According to B3LYP, AlGaInO6Sc in No. 8 (remark: doubtful: it includes the strain energy of another functional's geometry) has a formation energy referenced to the Cm phases of In2AlGaO6 and Sc2AlGaO6 of 5.363 meV/atom.